When Zr2Mo2C3Si (#186) (-3% uniaxial strain along [0001]) is calculated with DFT (PBEsol), the density of states within about 0.4 eV of the Fermi level is 0.355 states/eV per atom, the energy relative to the unstrained cell is 10.30 meV/atom and the uniaxial stress, positive in tension is -8.428 GPa.
When CdP2 (#205) is calculated with DFT (r2SCAN), the density of states within about 0.4 eV of the Fermi level is 0.457 states/eV per atom and the energy relative to the P43212 structure is 343.2 meV/atom.
When Ru5Pt (Pmmn) is calculated with DFT (PBEsol), the density of states within about 0.4 eV of the Fermi level is 0.925 states/eV per atom.
We ran MS2 on FeCoP (Pnma) and found that its density of states within about 0.4 eV of the Fermi level is 0.294 states/eV per atom, its spin polarisation near the Fermi level is -0.51 % and its largest spin moment on one atom is 1.735 μB.